{"compound": "MnRuSn4", "space_group": "I422, #97", "method": "r²SCAN", "single-crystal elastic constant C11 [GPa]": 188, "single-crystal elastic constant C12 [GPa]": 43.5, "single-crystal elastic constant C13 [GPa]": 55.1, "single-crystal elastic constant C33 [GPa]": 185, "single-crystal elastic constant C44 [GPa]": 50.5, "single-crystal elastic constant C66 [GPa]": 66.1}
{"compound": "SrMgAg4", "space_group": "F-43m, #216", "method": "r²SCAN", "single-crystal elastic constant C11 [GPa]": 81.7, "single-crystal elastic constant C12 [GPa]": 52.7, "single-crystal elastic constant C44 [GPa]": 20.2}
{"compound": "Ba3Rh2WO9", "space_group": "P63/mmc, #194", "method": "r²SCAN", "single-crystal elastic constant C11 [GPa]": 233, "single-crystal elastic constant C12 [GPa]": 91.3, "single-crystal elastic constant C13 [GPa]": 99.6, "single-crystal elastic constant C33 [GPa]": 250, "single-crystal elastic constant C44 [GPa]": 52.3}
{"compound": "Sc4SiAsSe2", "space_group": "P2/m", "method": "r²SCAN", "single-crystal elastic constant C11 [GPa]": 158, "single-crystal elastic constant C12 [GPa]": 44.9, "single-crystal elastic constant C13 [GPa]": 52.7, "single-crystal elastic constant C22 [GPa]": 157, "single-crystal elastic constant C23 [GPa]": 53.7, "single-crystal elastic constant C33 [GPa]": 146}
{"compound": "Zn8Al", "space_group": "I4/mmm, #139", "method": "r²SCAN", "single-crystal elastic constant C11 [GPa]": 102, "single-crystal elastic constant C12 [GPa]": 102, "single-crystal elastic constant C13 [GPa]": 58.5, "single-crystal elastic constant C33 [GPa]": 143, "single-crystal elastic constant C44 [GPa]": 1.6, "single-crystal elastic constant C66 [GPa]": 46.3}
{"compound": "GeSb3Te6", "space_group": "P21/m, #11", "method": "r2SCAN+rVV10", "remark": "elastically unstable", "single-crystal elastic constant C11 [GPa]": 37.2, "single-crystal elastic constant C12 [GPa]": 16.1, "single-crystal elastic constant C13 [GPa]": 23.0, "single-crystal elastic constant C22 [GPa]": 66.2, "single-crystal elastic constant C23 [GPa]": 14.0, "single-crystal elastic constant C33 [GPa]": 32.0}
{"compound": "C18H28N2O2", "space_group": "P-1, #2", "method": "r2SCAN+rVV10", "single-crystal elastic constant C24 [GPa]": 2.6, "single-crystal elastic constant C25 [GPa]": 3.7, "single-crystal elastic constant C26 [GPa]": 4.3, "single-crystal elastic constant C34 [GPa]": 2.8, "single-crystal elastic constant C35 [GPa]": 1.9, "single-crystal elastic constant C36 [GPa]": 1.5}
{"compound": "La2Sn5", "space_group": "Cmmm", "method": "r²SCAN", "single-crystal elastic constant C44 [GPa]": 36.8, "single-crystal elastic constant C55 [GPa]": 47.1, "single-crystal elastic constant C66 [GPa]": 38.1}
{"compound": "TaPt5", "space_group": "Cmmm", "method": "r²SCAN", "single-crystal elastic constant C44 [GPa]": 81.0, "single-crystal elastic constant C55 [GPa]": 126, "single-crystal elastic constant C66 [GPa]": 114}
{"compound": "Y2B4C", "space_group": "Immm, #71", "method": "r²SCAN", "single-crystal elastic constant C11 [GPa]": 352, "single-crystal elastic constant C12 [GPa]": 33.9, "single-crystal elastic constant C13 [GPa]": 97.2, "single-crystal elastic constant C22 [GPa]": 458, "single-crystal elastic constant C23 [GPa]": 54.0, "single-crystal elastic constant C33 [GPa]": 313}
{"compound": "Sr2Ga3Ge", "space_group": "Fmmm, #69", "method": "r²SCAN", "single-crystal elastic constant C44 [GPa]": 32.4, "single-crystal elastic constant C55 [GPa]": 56.6, "single-crystal elastic constant C66 [GPa]": 32.7}
{"compound": "BaPtO2", "space_group": "Cmcm, #63", "method": "r²SCAN", "remark": "elastically unstable", "single-crystal elastic constant C11 [GPa]": 117, "single-crystal elastic constant C12 [GPa]": 60.3, "single-crystal elastic constant C13 [GPa]": 14.7, "single-crystal elastic constant C22 [GPa]": 152, "single-crystal elastic constant C23 [GPa]": 43.3, "single-crystal elastic constant C33 [GPa]": 97.0}
{"compound": "Tl2BaO2", "space_group": "R-3m, #166", "method": "r2SCAN+rVV10", "single-crystal elastic constant C11 [GPa]": 69.4, "single-crystal elastic constant C12 [GPa]": 44.0, "single-crystal elastic constant C13 [GPa]": 24.5, "single-crystal elastic constant C33 [GPa]": 41.9, "single-crystal elastic constant C44 [GPa]": 19.4, "single-crystal elastic constant C14 [GPa]": -4.2}
{"compound": "Ca3AuIn3Sn2", "space_group": "P-62m, #189", "method": "r²SCAN", "single-crystal elastic constant C11 [GPa]": 91.6, "single-crystal elastic constant C12 [GPa]": 35.9, "single-crystal elastic constant C13 [GPa]": 27.8, "single-crystal elastic constant C33 [GPa]": 98.6, "single-crystal elastic constant C44 [GPa]": 37.4}
{"compound": "Ti2Pd3", "space_group": "Cmcm", "method": "r²SCAN", "single-crystal elastic constant C11 [GPa]": 259, "single-crystal elastic constant C12 [GPa]": 131, "single-crystal elastic constant C13 [GPa]": 111, "single-crystal elastic constant C22 [GPa]": 266, "single-crystal elastic constant C23 [GPa]": 129, "single-crystal elastic constant C33 [GPa]": 270}
{"compound": "C10H8CoN8O2", "space_group": "P-1, #2", "method": "r2SCAN+rVV10", "single-crystal elastic constant C11 [GPa]": 20.5, "single-crystal elastic constant C12 [GPa]": 19.1, "single-crystal elastic constant C13 [GPa]": 15.9, "single-crystal elastic constant C22 [GPa]": 55.7, "single-crystal elastic constant C23 [GPa]": 25.4, "single-crystal elastic constant C33 [GPa]": 44.6}
{"compound": "GaAl2Te3", "space_group": "C2/m, #12", "method": "r2SCAN+rVV10", "single-crystal elastic constant C44 [GPa]": 11.4, "single-crystal elastic constant C55 [GPa]": 11.7, "single-crystal elastic constant C66 [GPa]": 16.2, "single-crystal elastic constant C15 [GPa]": 5.9, "single-crystal elastic constant C25 [GPa]": 5.4, "single-crystal elastic constant C35 [GPa]": 9.1}
{"compound": "NaLiAs2S4", "space_group": "P1, #1", "method": "r²SCAN", "single-crystal elastic constant C11 [GPa]": 68.5, "single-crystal elastic constant C12 [GPa]": 8.3, "single-crystal elastic constant C13 [GPa]": 9.8, "single-crystal elastic constant C22 [GPa]": 45.2, "single-crystal elastic constant C23 [GPa]": 8.3, "single-crystal elastic constant C33 [GPa]": 44.5}
{"compound": "C6H24B2CrN2", "space_group": "C2/c", "method": "r2SCAN+rVV10", "single-crystal elastic constant C44 [GPa]": 5.0, "single-crystal elastic constant C55 [GPa]": 5.7, "single-crystal elastic constant C66 [GPa]": 5.1, "single-crystal elastic constant C15 [GPa]": -0.5, "single-crystal elastic constant C25 [GPa]": -0.2, "single-crystal elastic constant C35 [GPa]": 1.5}
{"compound": "ZnIn2Ga3", "space_group": "Cm, #8", "method": "r²SCAN", "single-crystal elastic constant C44 [GPa]": 25.6, "single-crystal elastic constant C55 [GPa]": 10.0, "single-crystal elastic constant C66 [GPa]": 5.5, "single-crystal elastic constant C15 [GPa]": 2.0, "single-crystal elastic constant C25 [GPa]": 1.3, "single-crystal elastic constant C35 [GPa]": 4.1}
{"compound": "1T''-NbTe2", "method": "r2SCAN+rVV10", "single-crystal elastic constant C44 [GPa]": 31.4, "single-crystal elastic constant C55 [GPa]": 21.6, "single-crystal elastic constant C66 [GPa]": 33.8, "single-crystal elastic constant C15 [GPa]": 2.1, "single-crystal elastic constant C25 [GPa]": 6.4, "single-crystal elastic constant C35 [GPa]": 23.2}
{"compound": "Mg2ZnS3", "space_group": "Cc, #9", "method": "r²SCAN", "single-crystal elastic constant C44 [GPa]": 22.0, "single-crystal elastic constant C55 [GPa]": 21.1, "single-crystal elastic constant C66 [GPa]": 28.7, "single-crystal elastic constant C15 [GPa]": 10.9, "single-crystal elastic constant C25 [GPa]": -10.2, "single-crystal elastic constant C35 [GPa]": -0.3}
{"compound": "X1-Er2SiO5", "method": "r²SCAN", "single-crystal elastic constant C46 [GPa]": -24.7}
{"compound": "SrBiCuS3", "space_group": "Cmcm", "method": "r²SCAN", "remark": "elastically unstable", "single-crystal elastic constant C44 [GPa]": -6.0, "single-crystal elastic constant C55 [GPa]": 26.1, "single-crystal elastic constant C66 [GPa]": 43.1}
{"compound": "SrCo(PO4)2", "space_group": "P-1", "method": "r2SCAN+U", "single-crystal elastic constant C44 [GPa]": 29.3, "single-crystal elastic constant C55 [GPa]": 36.1, "single-crystal elastic constant C66 [GPa]": 23.4, "single-crystal elastic constant C14 [GPa]": 4.9, "single-crystal elastic constant C15 [GPa]": 14.9, "single-crystal elastic constant C16 [GPa]": 7.5}
{"compound": "BiMn2O2(AsO4)", "space_group": "Pnma, #62", "method": "r2SCAN+U", "single-crystal elastic constant C44 [GPa]": 36.4, "single-crystal elastic constant C55 [GPa]": 28.7, "single-crystal elastic constant C66 [GPa]": 21.0}
{"compound": "Zr2FeSi2", "space_group": "C2/m, #12", "method": "r²SCAN", "single-crystal elastic constant C44 [GPa]": 110, "single-crystal elastic constant C55 [GPa]": 97.5, "single-crystal elastic constant C66 [GPa]": 115, "single-crystal elastic constant C15 [GPa]": -13.1, "single-crystal elastic constant C25 [GPa]": 8.4, "single-crystal elastic constant C35 [GPa]": 5.3}
{"compound": "Sr3Pd3Zn8", "space_group": "Immm", "method": "r²SCAN", "single-crystal elastic constant C44 [GPa]": 22.5, "single-crystal elastic constant C55 [GPa]": 37.6, "single-crystal elastic constant C66 [GPa]": 33.1}
{"compound": "Ba8Ge2Si", "space_group": "C2/m, #12", "method": "r²SCAN", "single-crystal elastic constant C46 [GPa]": -1.9}
{"compound": "C4H20Cl4CoN2O4", "space_group": "P-1, #2", "method": "r2SCAN+U+rVV10", "single-crystal elastic constant C44 [GPa]": 7.1, "single-crystal elastic constant C55 [GPa]": 9.9, "single-crystal elastic constant C66 [GPa]": 5.6, "single-crystal elastic constant C14 [GPa]": -0.9, "single-crystal elastic constant C15 [GPa]": 8.0, "single-crystal elastic constant C16 [GPa]": 1.1}
{"compound": "Ca6Sn2Ge", "space_group": "P-62m, #189", "method": "r²SCAN", "single-crystal elastic constant C11 [GPa]": 70.2, "single-crystal elastic constant C12 [GPa]": 25.6, "single-crystal elastic constant C13 [GPa]": 19.2, "single-crystal elastic constant C33 [GPa]": 71.0, "single-crystal elastic constant C44 [GPa]": 30.2}
{"compound": "V5Zn", "space_group": "Cmmm, #65", "method": "r²SCAN", "single-crystal elastic constant C44 [GPa]": 74.2, "single-crystal elastic constant C55 [GPa]": 88.6, "single-crystal elastic constant C66 [GPa]": 58.3}